## In7AlP7As in Pm, +1.5% biaxial strain in the (001) plane
MACE-MPA-0 (machine-learned potential) results
energy relative to the unstrained cell: 4.921 meV/atom
mean in-plane stress, positive in tension: 1.971 GPa

## KCa4AsO3 in P-6m2
MACE-MPA-0 (machine-learned potential) results
bulk modulus: 39 GPa

## CoTl3 in P42/mnm
SevenNet-l3i5 (machine-learned potential) results
volume: 24.5 Å³/atom

## NiAlF5 in Immm
LDA results
magnetic moment: 0.29 μB/atom

## CuCr4VS8 in F-43m, +3% biaxial strain in the (001) plane, other dimensions held
PBE results
remark: not the ground state
magnetic moment: 0.71 μB/atom

## Ti4CoNiCu2 in P4mm, +2.4% biaxial strain in the (110) plane
EAM (force field) results
volume: 15.0 Å³/atom

## HfPtS4 in P2/m
PBE+D3(BJ) results
lowest optical phonon at the zone centre (negative if imaginary): -80.73 cm⁻¹

## YSc2InN4 in I-4m2, -0.75% biaxial strain in the (001) plane
optB88-vdW results
volume: 12.7 Å³/atom

## ScNbFe4 in P-6m2, at 5 GPa
PBE results
density of states within about 0.4 eV of the Fermi level: 1.058 states/eV per atom
spin polarisation near the Fermi level: -4.87 %
largest spin moment on one atom: 1.666 μB

## Ga4Al2P3As3 in P3m1
GFN1-xTB (tight binding) results
shear modulus (Hill average): 31.48 GPa
Young's modulus (Hill average): 80.11 GPa
elastic constant C11: 107.5 GPa
elastic constant C12: 41.94 GPa
elastic constant C13: 25.64 GPa
elastic constant C33: 126.4 GPa

## CuScSSe in Pmm2
r2SCAN results
calculated smallest direct gap: 1.863 eV

## CdSnMgO3 in P4mm
PBE+D3(BJ) results
calculated smallest direct gap: 1.305 eV

## WMo3S8 in Imm2
LDA results
calculated band gap: 0.65 eV

## InS (indium monosulfide) in P63/mmc, started as NiAs type
r2SCAN+D3(BJ) results
remark: doubtful: it includes the strain energy of another functional's geometry
formation energy: -0.55 eV/atom
experimental value: InS (Pnnm): formation enthalpy = -138 kJ/mol

## ZrSn3S7Se, isolated sheet
PBE results
mean in-plane Young's modulus of the sheet: 55.55 N/m

## pre-perovskite lead titanium oxide, -3% biaxial strain in the (001) plane
PBE results
strain normal to the (001) plane: 1.617 %